DFT results

* Sn2Ge2SSe7 in P1, Al substituting for Ge (next to 6 Se), 1 in 4: rVV10 (remark: doubtful: it relaxed to a cell whose proportions differ from the given one's by over 8%) N(E) within ~0.4 eV of E_F 0.464 states/eV per atom
* Fe3Te4 in R-3, Cl substituting for Te (3-fold site), 1 in 16: GAM N(E) within ~0.4 eV of E_F 0.842 states/eV per atom, spin polarization near the Fermi level -22.32 %, total spin magnetic moment of the cell 29.71 μB, maximum local spin moment 2.754 μB
* Co5NiSe8 in I-4m2, neutral Se vacancy (next to 4 Co), 28-atom cell: r²SCAN (remark: doubtful) N(E) within ~0.4 eV of E_F 0.540 states/eV per atom, spin polarization near the Fermi level 3.34 %, maximum local spin moment 1.855 μB
* LaBrI2 in P21/m: HSE mean atomic volume 37 A^3/atom
* KMgTlSiTe₄ in I222, Se dopant on a Te site, 1 in 16: B1WC calculated largest eigenvalue gap in the neighborhood of the Fermi level 2.489 eV, calculated HOMO-LUMO energy gap ΔE_HL 2.489 eV
* ScCoGa₃ in Pm3̄m, Si dopant on a Ga site (14-fold site), 1 in 18: LDA (remark: doubtful: it includes the strain energy of another functional's geometry) energy of substitution 0.1 eV
* ZrCo2Zn in Fm-3m, Ni substituting for Co, 1 in 16: optPBE-vdW N(E) within ~0.4 eV of E_F 0.612 states/eV per atom
* Si3Ge2Sn in Cm, (010) surface, 6.0 Å film, hydrogen-capped: r²SCAN CBM depth below vacuum 3.2 eV
* TiMo2Si2C5 in P3m1: LDA N(E) within ~0.4 eV of E_F 0.517 states/eV per atom
* Cu₂FeAlO₄ in P3̄m1, (101̄0) surface plane, 9.8 Å film: r²SCAN surface formation energy 0.9 J/m^2
* HfSnSe4 in P21/m, sheet, 2 layers: r2SCAN+D3(BJ) energy of cleavage 0.3 J/m^2
* Sc₃Rh₇P₄ in C2/m, neutral Rh monovacancy (site 2 of 4), 28-atom cell, from the pure elements: r²SCAN ΔE_f 1.8 eV
* ordered GaAs₀.₂₅Sb₀.₇₅ in P4̄m2, Al dopant on a Ga site (next to 2 As and 2 Sb), 1 in 16: HSE (remark: doubtful: it includes the strain energy of another functional's geometry) energy of substitution -0.2 eV
* VGe2O6 in C2/c, (001) surface, 10.4 Å film: GGA-PBEsol average nearest-neighbor distance 1.745 angstrom, separation of the film's two opposite outermost atomic planes 10.73 angstrom, shortest interatomic distance d_min 1.650 angstrom
* MgZn₅SSe₅ in Cm, Ga dopant on a Zn site (site 1 of 5), 1 in 15: HSE (remark: doubtful) energy of substitution 1.8 eV
* PdCuSn in I4/mmm, (001) surface plane, 6.8 Å film: HSE calculated band-gap energy 0.0 eV
* V6PtIn in Pm-3: r²SCAN N(E) within ~0.4 eV of E_F 1.153 states/eV per atom
* CsReCl₆, (112̄0) thin film, about 14 Å thick (on the ordered crystal's own axes): HSE (remark: doubtful) calculated band-gap energy 1.0 eV
* Ca₄In₃ in R3̄, (101̄0) surface plane, 8.3 Å film: PET-OMat-S (machine-learned potential) surface formation energy 0.6 J/m^2
* Rh₂₁Ni₂Pt in Immm: GGA-PBEsol total magnetic moment per atom 0.1 Bohr magnetons per atom
* VTe₅ in Cmcm, nanosheet, 2 layers: HSE06+D3(BJ) N(E) within ~0.2 eV of E_F 0.124 states/eV per atom, maximum local spin moment 1.829 μB
* Sr₂AlBiO₆ in I4/m, neutral O monovacancy (6-fold site), 30-atom cell: r²SCAN average outward breathing displacement of the defect's nearest neighbours 0.008 angstrom, maximum atomic displacement in the host lattice 0.194 angstrom
* In₄GaAlSb₆ in P3m1, neutral Sb monovacancy (site 4 of 6), 36-atom cell, from the pure elements: r²SCAN (remark: doubtful) ΔE_f 2.9 eV
* potassium hexabromoiridate(IV) in C2/m, (001) surface plane, 17.8 Å film: LDA (remark: doubtful: it includes the strain energy of another functional's geometry) surface formation energy 0.2 J/m^2